Computed values

Q: What does DFT-r2SCAN give for Au5Ba in R32, No. 155?
A: The Fermi-level DOS projected onto Ba 5d orbitals (per eV per Ba atom) is 0.42 and the Fermi-level DOS projected onto Au 5d orbitals (per eV per Au atom) is 0.070.

Task: estimate the DFT-r2SCAN result for SnNi6Mg5 in Cmmm, No. 65.
Answer: electronic density of states N(EF) with SO coupling 0.55 per eV per atom

Task: estimate the r2SCAN+rVV10 result for BiTaTi in P4/nmm, No. 129.
Answer: Fermi-level DOS projected onto Ti 3d orbitals (per eV per Ti atom) 1.22, Fermi-level DOS projected onto Ta 5d orbitals (per eV per Ta atom) 0.62, Fermi-level DOS projected onto Bi 6s orbitals (per eV per Bi atom) 0.028 and Fermi-level DOS projected onto Bi 6p orbitals (per eV per Bi atom) 0.35

Task: estimate the DFT-r2SCAN result for Ag2Pd9Sc in P4/mmm, No. 123.
Answer: CIELAB lightness 81, color coordinate a* 3, CIELAB b* -1 and CIE 1976 a,b chroma 3

Q: What does DFT-r2SCAN give for Pd4Ni2As3 in Amm2, No. 38?
A: The enthalpy of formation is -0.3 eV/atom.

Q: What does DFT-r2SCAN give for Sn5As4Se in C2/m, No. 12?
A: The electron occupation of the 5s subshell per tin atom is 1.6, the barycentre of the filled part of the Sn 5s band referenced to the Fermi energy is -6.70 eV, the electron occupation of the 5p subshell per tin atom is 2.0, the electron occupation of the 4s subshell per arsenic atom is 1.7, the barycentre of the filled part of the As 4s band referenced to the Fermi energy is -10.91 eV and the electron occupation of the 4p subshell per arsenic atom is 3.6.

Q: What does r2SCAN+U give for hexagonal potassium hexafluorochromate(IV)?
A: The E above hull is 6 meV/atom and the ρ is 3.12 g/cc.

Task: estimate the DFT-r2SCAN result for Pa2MnCaO8 in Cmmm, No. 65.
Answer: splitting between the top valence band and the next same-spin band 0.07 eV

Task: estimate the r2SCAN+rVV10 result for orthorhombic zinc(II) chloride.
Answer: average net Bader charge per Zn atom 1.18 e and average net Bader charge per Cl atom -0.59 e

Q: What does DFT-HSE06 give for In2NiBiO6 in R3, No. 146?
A: The computed electronic band gap is 0.0 eV.

Q: What does DFT-r2SCAN give for ordered SrPt2In0.5Al1.5 in P-4m2, No. 115?
A: The electron occupation of the 5d subshell per platinum atom is 9.2, the barycentre of the filled part of the Pt 5d band referenced to the Fermi energy is -3.57 eV, the electron occupation of the 5s subshell per indium atom is 1.2, the barycentre of the filled part of the In 5s band referenced to the Fermi energy is -5.99 eV, the electron occupation of the 5p subshell per indium atom is 2.2 and the barycentre of the filled part of the In 5p band referenced to the Fermi energy is -3.40 eV.

Task: estimate the DFT-r2SCAN result for Ti3Si in Pm-3m, No. 221.
Answer: interband contribution to ε2 at 0.5 eV 80, interband contribution to ε2 at 0.75 eV 68, interband contribution to ε2 at 1 eV 49, interband contribution to ε2 at 1.25 eV 42, interband contribution to ε2 at 1.5 eV 24 and interband contribution to ε2 at 2 eV 18

Task: estimate the r2SCAN+rVV10 result for ordered AuInSe1.5S0.5 in C2, No. 5.
Answer: electron effective mass at 10° from the normal to the bc plane 0.27 m0, electron effective mass me* along the b direction 0.36 m0 and effective mass mn* for electrons 10° away from the c axis 1.4 m0

Q: What does DFT-r2SCAN give for LaZnPO in R-3m?
A: The enthalpy of formation is -2.1 eV/atom.

Task: estimate the r2SCAN+rVV10 result for Pt2Ba2Sb in C2/c, No. 15.
Answer: Fermi-level DOS projected onto Ba 5d orbitals (per eV per Ba atom) 0.41, Fermi-level DOS projected onto Pt 5d orbitals (per eV per Pt atom) 0.51, Fermi-level DOS projected onto Sb 5s orbitals (per eV per Sb atom) 0.025 and Fermi-level DOS projected onto Sb 5p orbitals (per eV per Sb atom) 0.93

Q: What does DFT-r2SCAN give for Zn4Cu5Te3O18 in C2/c, No. 15?
A: The Cu–O nearest-neighbor distance is 1.90 Å, the Te–O nearest-neighbor distance is 1.91 Å and the Zn–O nearest-neighbor distance is 1.91 Å.